First-principles data

Formula, Case, Theory, Remark, Result
gaseous Hf(NMe2), name: (dimethylamido)hafnium, binary-encounter-Bethe (BEB) theory on G0W0 levels//ωB97X-D3(BJ), not checked against measurements, total electron-impact ionization cross section at 8 eV 1.45 Å²; total electron-impact ionization cross section at 10 eV 3.15 Å²; total electron-impact ionization cross section at 12 eV 4.66 Å²; total electron-impact ionization cross section at 15 eV 6.66 Å²; total electron-impact ionization cross section at 20 eV 9.78 Å²; total electron-impact ionization cross section at 30 eV 13.5 Å²
gaseous RuCpEt, name: (cyclopentadienyl)(ethyl)ruthenium, binary-encounter-Bethe (BEB) theory on G0W0 levels//ωB97X-D3(BJ), not checked against measurements, total electron-impact ionization cross section at 8 eV 0.499 Å²; total electron-impact ionization cross section at 10 eV 1.96 Å²; total electron-impact ionization cross section at 12 eV 3.79 Å²; total electron-impact ionization cross section at 15 eV 6.97 Å²; total electron-impact ionization cross section at 20 eV 12.6 Å²; total electron-impact ionization cross section at 30 eV 20.2 Å²
gaseous La(NHMe)3, name: tris(methylamido)lanthanum, binary-encounter-Bethe (BEB) theory on Hartree-Fock orbitals with an ωB97M-V threshold, not checked against measurements, total electron-impact ionization cross section at 8 eV 0.0746 Å²; total electron-impact ionization cross section at 10 eV 0.830 Å²; total electron-impact ionization cross section at 12 eV 2.03 Å²; total electron-impact ionization cross section at 15 eV 4.22 Å²; total electron-impact ionization cross section at 20 eV 8.74 Å²; total electron-impact ionization cross section at 30 eV 15.0 Å²
gaseous TaMe2, name: dimethyltantalum, binary-encounter-Bethe (BEB) theory on G0W0 levels//ωB97X-D3(BJ), not checked against measurements, total electron-impact ionization cross section at 8 eV 0.668 Å²; total electron-impact ionization cross section at 10 eV 1.76 Å²; total electron-impact ionization cross section at 12 eV 3.02 Å²; total electron-impact ionization cross section at 15 eV 4.91 Å²; total electron-impact ionization cross section at 20 eV 8.03 Å²; total electron-impact ionization cross section at 30 eV 11.7 Å²
gaseous Ag(CO), name: carbonylsilver, binary-encounter-Bethe (BEB) theory on G0W0 levels//ωB97X-D3(BJ), not checked against measurements, total electron-impact ionization cross section at 8 eV 0.302 Å²; total electron-impact ionization cross section at 10 eV 0.783 Å²; total electron-impact ionization cross section at 12 eV 1.19 Å²; total electron-impact ionization cross section at 15 eV 2.27 Å²; total electron-impact ionization cross section at 20 eV 4.06 Å²; total electron-impact ionization cross section at 30 eV 6.57 Å²
gaseous VEt4, name: tetraethylvanadium, binary-encounter-Bethe (BEB) theory on G0W0 levels//ωB97X-D3(BJ), not checked against measurements, total electron-impact ionization cross section at 8 eV 0.0276 Å²; total electron-impact ionization cross section at 10 eV 0.566 Å²; total electron-impact ionization cross section at 12 eV 1.70 Å²; total electron-impact ionization cross section at 15 eV 4.94 Å²; total electron-impact ionization cross section at 20 eV 11.9 Å²; total electron-impact ionization cross section at 30 eV 21.5 Å²
gaseous Pt(CO)3(PMe3), name: tricarbonyl(trimethylphosphine)platinum, binary-encounter-Bethe (BEB) theory on Hartree-Fock orbitals with an ωB97M-V threshold, not checked against measurements, total electron-impact ionization cross section at 8 eV 0.0619 Å²; total electron-impact ionization cross section at 10 eV 0.619 Å²; total electron-impact ionization cross section at 12 eV 1.47 Å²; total electron-impact ionization cross section at 15 eV 3.19 Å²; total electron-impact ionization cross section at 20 eV 7.60 Å²; total electron-impact ionization cross section at 30 eV 15.6 Å²
gaseous FeCpH(CO)2, name: dicarbonyl(cyclopentadienyl)hydridoiron, binary-encounter-Bethe (BEB) theory on Hartree-Fock orbitals with an ωB97M-V threshold, not checked against measurements, total electron-impact ionization cross section at 8 eV 0.00997 Å²; total electron-impact ionization cross section at 10 eV 0.275 Å²; total electron-impact ionization cross section at 12 eV 1.06 Å²; total electron-impact ionization cross section at 15 eV 2.33 Å²; total electron-impact ionization cross section at 20 eV 5.39 Å²
gaseous Ni(C2Me2)(CO)2, name: (2-butyne)dicarbonylnickel, binary-encounter-Bethe (BEB) theory on G0W0 levels//ωB97X-D3(BJ), not checked against measurements, total electron-impact ionization cross section at 8 eV 0.00344 Å²; total electron-impact ionization cross section at 10 eV 0.526 Å²; total electron-impact ionization cross section at 12 eV 1.33 Å²; total electron-impact ionization cross section at 15 eV 2.51 Å²; total electron-impact ionization cross section at 20 eV 6.25 Å²; total electron-impact ionization cross section at 30 eV 12.3 Å²
gaseous YCp2(SiH3), name: bis(cyclopentadienyl)(silyl)yttrium, binary-encounter-Bethe (BEB) theory on G0W0 levels//ωB97X-D3(BJ), not checked against measurements, total electron-impact ionization cross section at 8 eV 0.0891 Å²; total electron-impact ionization cross section at 10 eV 1.44 Å²; total electron-impact ionization cross section at 12 eV 3.81 Å²; total electron-impact ionization cross section at 15 eV 8.15 Å²; total electron-impact ionization cross section at 20 eV 15.6 Å²; total electron-impact ionization cross section at 30 eV 25.7 Å²
gaseous Al(C5Me5)Me, name: methyl(pentamethylcyclopentadienyl)aluminium, binary-encounter-Bethe (BEB) theory on G0W0 levels//ωB97X-D3(BJ), not checked against measurements, total electron-impact ionization cross section at 8 eV 0.696 Å²; total electron-impact ionization cross section at 10 eV 1.99 Å²; total electron-impact ionization cross section at 12 eV 3.50 Å²; total electron-impact ionization cross section at 15 eV 7.00 Å²; total electron-impact ionization cross section at 20 eV 14.7 Å²; total electron-impact ionization cross section at 30 eV 25.2 Å²
gaseous ZrOBr, name: bromooxozirconium, binary-encounter-Bethe (BEB) theory on G0W0 levels//ωB97X-D3(BJ), not checked against measurements, total electron-impact ionization cross section at 8 eV 0.145 Å²; total electron-impact ionization cross section at 10 eV 0.500 Å²; total electron-impact ionization cross section at 12 eV 1.33 Å²; total electron-impact ionization cross section at 15 eV 3.42 Å²; total electron-impact ionization cross section at 20 eV 6.08 Å²; total electron-impact ionization cross section at 30 eV 9.09 Å²
gaseous Rh(MeCp)(C2H4)2, name: bis(ethylene)(methylcyclopentadienyl)rhodium, binary-encounter-Bethe (BEB) theory on G0W0 levels//ωB97X-D3(BJ), not checked against measurements, total electron-impact ionization cross section at 8 eV 0.185 Å²; total electron-impact ionization cross section at 10 eV 1.52 Å²; total electron-impact ionization cross section at 12 eV 3.55 Å²; total electron-impact ionization cross section at 15 eV 7.50 Å²; total electron-impact ionization cross section at 20 eV 14.9 Å²; total electron-impact ionization cross section at 30 eV 25.4 Å²
gaseous Ru(CO)2(PH3), name: dicarbonyl(phosphine)ruthenium, binary-encounter-Bethe (BEB) theory on G0W0 levels//ωB97X-D3(BJ), not checked against measurements, total electron-impact ionization cross section at 8 eV 0.318 Å²; total electron-impact ionization cross section at 10 eV 1.45 Å²; total electron-impact ionization cross section at 12 eV 2.66 Å²; total electron-impact ionization cross section at 15 eV 4.51 Å²; total electron-impact ionization cross section at 20 eV 8.41 Å²; total electron-impact ionization cross section at 30 eV 13.8 Å²
gaseous Si(NMe2)2(NEtMe), name: bis(dimethylamido)(ethylmethylamido)silicon, binary-encounter-Bethe (BEB) theory on G0W0 levels//ωB97X-D3(BJ), not checked against measurements, total electron-impact ionization cross section at 8 eV 0.260 Å²; total electron-impact ionization cross section at 10 eV 1.25 Å²; total electron-impact ionization cross section at 12 eV 2.51 Å²; total electron-impact ionization cross section at 15 eV 5.56 Å²; total electron-impact ionization cross section at 20 eV 12.7 Å²; total electron-impact ionization cross section at 30 eV 23.1 Å²
gaseous AlH(tBu), name: (tert-butyl)hydridoaluminium, binary-encounter-Bethe (BEB) theory on G0W0 levels//ωB97X-D3(BJ), not checked against measurements, total electron-impact ionization cross section at 8 eV 0.117 Å²; total electron-impact ionization cross section at 10 eV 0.629 Å²; total electron-impact ionization cross section at 12 eV 1.36 Å²; total electron-impact ionization cross section at 15 eV 3.28 Å²; total electron-impact ionization cross section at 20 eV 7.18 Å²; total electron-impact ionization cross section at 30 eV 12.3 Å²